| Formula | Space group | Case | Method | Remark | Result |
|---|---|---|---|---|---|
| orthorhombic Sb2S2Se | Immm, No. 71 | - | DFT (r2SCAN) | - | lattice constant a 3.983 Å; lattice constant b 5.451 Å; lattice constant c 12.49 Å; density 4.736 g/cm³; mean distance to the nearest neighbour 2.756 Å |
| trigonal CuAlF6 | P-3, No. 147 | (0001)-plane biaxial strain: -0.8% | DFT (PBEsol) | doubtful | lattice constant a 4.855 Å; lattice constant c 12.94 Å; density 3.857 g/cm³; mean distance to the nearest neighbour 1.848 Å; shortest distance from Cu to its first shell of neighbours 1.890 Å; longest distance from Cu to its first shell of neighbours 1.908 Å |
| monoclinic C2H4P4 | Cc, No. 9 | - | HSE06+D3 | - | lattice constant a 6.117 Å; lattice constant b 14.58 Å; lattice constant c 8.112 Å; density 1.419 g/cm³; mean distance to the nearest neighbour 1.454 Å; β of the conventional cell 100.5 ° |
| orthorhombic Cu4CdHgSn2Te8 | Amm2, No. 38 | at p = 8 GPa | DFT (r2SCAN) | - | lattice constant a 8.498 Å; lattice constant b 8.493 Å; lattice constant c 11.88 Å; density 7.069 g/cm³; mean distance to the nearest neighbour 2.536 Å; shortest distance from Cu to its first shell of neighbours 2.473 Å |
| tetragonal Sn2Ge2SSe3 | I4/mmm, No. 139 | at p = 2 GPa | DFT (r2SCAN) | - | lattice constant a 5.711 Å; lattice constant c 11.47 Å; density 5.786 g/cm³; mean distance to the nearest neighbour 2.831 Å; shortest distance from S to its first shell of neighbours 2.790 Å; longest distance from S to its first shell of neighbours 2.856 Å |
| tetragonal HfMoNb | P4/nmm, No. 129 | - | DFT (r2SCAN) | - | lattice constant a 3.280 Å; lattice constant c 10.25 Å; density 11.06 g/cm³; mean distance to the nearest neighbour 2.791 Å; shortest distance from Mo to another atom 2.768 Å |
| tetragonal HfZr4C4N | I4/mmm, No. 139 | - | DFT (r2SCAN) | - | lattice constant a 3.302 Å; lattice constant c 23.42 Å; density 7.873 g/cm³; mean distance to the nearest neighbour 2.305 Å |
| PbCdSnS3 | P3m1 | - | DFT (PBEsol) | - | lattice constant a 4.033 Å; lattice constant c 9.799 Å; density 6.430 g/cm³; mean distance to the nearest neighbour 2.811 Å |